compound  space group  expt.  theory  result
Zr2PbB2  P-6m2  -  DFT-r2SCAN  magnetic moment per atom 0.00 μB per atom
CaAlC3  P6/mmm  -  r2SCAN+rVV10  magnetic moment per atom 0.00 μB per atom
magnetite (Fe₃O₄)  -  density = 5.18 g/cm³ (magnetite, inverse spinel), cohesive energy = 4.97 eV per atom (cubic, atomization enthalpy at 298 K, thermochemical cycle)  DFT-r2SCAN  density ρ 5.27 g/cm³; energy above the lowest-energy combination of other phases -31 meV/atom; cohesive energy Ec 5.26 eV per atom; DOS at the Fermi level 0.45 per eV per atom
CoReO₄  C2/m, monoclinic  -  r2SCAN+U+rVV10  density ρ 8.12 g/cm³